| crystal | system | functional | remark | result |
|---|---|---|---|---|
| bare Cu(111) | reaction [C6H8]H* + RuO4 → [C6H8]ORuO2(OH)* at a full inhibitor layer of 1-hexyne (bound by BuCCH → C6H9* + ½ H2; 6.1 per nm²), 1.48 nm² cell | r²SCAN+rVV10 | not checked against measurements; an unconfirmed saddle | transition-state energy (relative to the separated reactants) 0.23 eV |
| surface reaction IrH(ads) + H(ads) → Ir(ads) + H2(ads) on Si-terminated IrSi(011) (b < a < c setting) | - | RPBE//rev-vdW-DF2 | this method puts whole depositions too far uphill | reaction energy (each species adsorbed separately) 0.73 eV |
| aqueous cleavage of the Si-O bond of Si(OSiH3)2(CH3)-OSiH3 (a cluster model of a low-k organosilicate) by water (helped by F⁻) | 3 further explicit waters, etchant at 1 mol/L, associative path | LC-ωPBE-D3(BJ)/SMD//B3LYP-D4 | this method missed its lab check | Gibbs energy barrier at 25 °C (largest rise from the reactants or any minimum reached first) 109.9 kJ/mol; log10 of the Eyring rate per bond in s⁻¹ (25 °C, 1 mol/L of etchant) -6.5 |
| the gas-phase dissociative electron attachment e⁻ + MnI(CO)3 → Mn(CO)3⁻ + I | - | ωB97M-V//ωB97X-D3(BJ) | not checked against measurements; the double hybrid and the other functionals disagree; a ground state's spin is unsure; spin-contaminated | thermochemical threshold energy at 0 K 1.75 eV |
| second transition state in the aqueous cleavage of the Si-C bond of Si(CH2SiH3)F2-CH2SiH3 (a cluster model of SiC or SiCO) by OH⁻ | 3 further explicit waters, etchant at 1 mol/L, associative path; at this point: Si-C breaks and H transfer | B3LYP-D4/C-PCM | - | Si-C distance (bond to the leaving group) 2.692 Å; magnitude of the imaginary frequency 361 cm-1 |
| AlAs | O-on-As substitution (O_As), charge -1, O relaxed off the site | DFT (r2SCAN) | - | displacement of O from the lattice site 0.87 Å |
| gaseous SiH(OEt)3 | name: triethoxysilane | ωB97X-D3(BJ) | - | zero-point energy 6.113 eV |
| AlN | H in an interstitial position (H_i), charge +1, no free-carrier scattering, 1e20 defects/cm³, averaged over directions | r²SCAN + T-matrix and Boltzmann transport | this method missed its lab check on dopants that give free carriers; the defect's scattering is probably a little low; rough, as an atom is too loosely held to be harmonic | lattice thermal conductivity at 300 K (with only the defect's force-constant change, as if it had no mass) 138 W/(m K) |